Simulation summary

monoclinic hafnium dioxide (P21/c), complex formed by a Mg substitutional on Hf and interstitial Cu (Mg_{Hf}–Cu_{i}), charge state -3 / r2SCAN / Q_O (Bader, single atom at r = 3.7 Å from the defect centre) -1.35 e / Q_O (Bader, single atom at r = 4.1 Å from the defect centre) -1.36 e